First-principles data

* adsorbate-free 4H-SiC(112̄0) surface, surface Si atom (bonded to 3 C, and to O of the adsorbate; level with the adsorbate-free surface's top heavy atom) beside intact adsorbed acetic acid, areal coverage of 0.93 per square nanometer: r2SCAN on r2SCAN+rVV10 geometries (remark: at best metastable, as a reacted form is lower) net Bader charge of the silicon atom in the ground state 2.90 e, Bader charge on core-ionised Si, counting the hole's positive charge 2.21 e
* α-quartz SiO₂ (space group P3₂21, #154), substitutional P on the Si site complexed with substitutional Sn on the Si site (PSi–SnSi), total magnetization (μB): 0 for q = +1, 1 for q = 0: HSE ΔQ (+1/0) 6.45 amu^½ Å, maximum atomic displacement between charge states +1 and 0 0.74 angstrom
* P-4m2 phase of GaAlAs₂ in which carbon substitutes for 6.25% of the arsenic atoms (1.4×10²¹ dopants per cm³), ordered alloy, neutral dopants in a periodic supercell, undoped r2SCAN lattice parameters, without SOC: LAK on r2SCAN geometries (remark: not checked against measurements) energy of the lowest split conduction-band-edge level in the doped crystal relative to the undoped edge -0.069 eV, fraction of conduction-band-edge spectral weight in the lowest of the split levels 47 %, change in energy on doping of the second-lowest level arising from the conduction band edge splitting 0.104 eV, spectral weight carried by the second-lowest level arising from the conduction-band-edge splitting 49 %
* Al(C₂H₅)₂Cl adsorbed on NiAl(110) exposing both Al and Ni atoms: r2SCAN+rVV10//rev-vdW-DF2 (remark: the same calculation in rev-vdW-DF2 missed its lab check on binding energies) harmonic-oscillator adsorption free energy at 10 Pa, 200 °C -0.15 eV, harmonic-oscillator adsorption free energy at 10 Pa, 300 °C 0.12 eV, harmonic-oscillator adsorption free energy at 10 Pa, 400 °C 0.38 eV
* bare (111)-oriented rhodium surface, ordered monolayer of the carboxylic acid C5H10O2 (R-COOH → RCOO* + ½ H2, R = butyl), packing density 4.02 molecules/nm², 1 per supercell: rev-vdW-DF2 number of tail bonds in the gauche conformation 0 per cell, number of adsorbate–surface bonds averaged over the molecules 2 per molecule, mean molecule–substrate oxygen–rhodium bond distance 2.09 angstrom
* elementary step CH₃OH* → CH₂OH* + H* on EtCp-covered Ir(211) (1.6 EtCp nm⁻²), lateral cell area: 1.82 nm²: harmonic transition-state theory on r2SCAN+rVV10//rev-vdW-DF2 (remark: the same calculation in rev-vdW-DF2 missed its lab check on clean surfaces' barriers; the barrier may be too high, as the path starts above the reactants' lowest state; any barrier to entering the layer is left out) log10 of the reactive sticking probability at 300 °C, assuming no blocking by the layer 0.0
* amorphous InGaZnO_x (In/Ga/Zn molar ratio 3/2/1), In atom (bonded to 6 O at 2.03 to 2.54 Å), sample 7, generated by quenching, no defect introduced: r2SCAN with semicore states (remark: such values missed their lab check, which had only other elements; a learned potential made the glass; the sign means little, as η is near 1) nuclear quadrupole interaction constant C_Q(¹¹⁵In) 197 MHz
* heavily sulfur-doped GaSb (F-43m, 1.1×10²¹ dopant atoms/cm³ on 6.25% of the antimony sites), ordered array of charge-neutral dopants, undoped lattice constants from r2SCAN+rVV10: r²SCAN (remark: the same calculation in HSE06 missed its lab check) SOC-induced change in the optical effective mass (undoped host, rigid-band approximation, same electron concentration) 2 %
* rutile SnO₂, substitutional Au on the Sn site (AuSn), charge 0, spin 1/2, about C2h symmetry, nucleus: Sn with 6 O at 2.02 to 2.07 Å, 3.75 Å from the atom with the most spin, mean of 2 alike: PBEsol on HSE06 geometries (remark: the isotropic part lacks core polarization) isotropic component of the tin-119 hyperfine tensor -54.8 MHz, anisotropic ¹¹⁹Sn hyperfine coupling constant b (A∥ = a + 2b) -6.58 MHz
* Sn interstitial in a-Ni₆₀Nb₄₀, relaxed from the largest voids, site-averaged: RPBE on r2SCAN geometries (remark: not checked against measurements; a learned potential made the glass) solution energy with bulk tin as the reference state 0.51 eV
* ordered Hf₀.₅Zr₀.₅O₂ (space group Pc, #7), substitutional Sr on the Hf site complexed with substitutional Sr on the Hf site (SrHf–SrHf), polar orthorhombic phase, Hf and Zr in alternate (001) planes, charge -1, spin 1/2, about C1 symmetry, nucleus: Sr with 8 O at 2.22 to 2.70 Å, part of the defect, 2.28 Å from the atom with the most spin: HSE (remark: this charge is never the stable one) Voronoi atomic spin population ρ 0.025 electrons, integrated s spin density inside the atomic PAW sphere 0.009 electrons, PAW-sphere p spin population of the atom 0.015 electrons, d-orbital spin population in the atom's PAW sphere 0.017 electrons, N_f↑ − N_f↓ in the atom's PAW sphere 0.003 electrons
* metal-insulator-metal stack (amorphous SiO₂, TiN(001) electrodes, O excess of 1.7 atoms/nm²), Ti atom (bonded to 6 N at 1.98 to 2.37 Å; bonded to the added N; in the electrode's outer plane) at N on O's site (1.9 Å into the amorphous SiO2 from the electrode's outer plane) in a stack: LAK ΔSCF on r2SCAN geometries (remark: atoms' shifts narrowly missed their lab check; one small model of the interface) ΔE_B(Ti 2p) relative to the same atom in the defect-free system 0.21 eV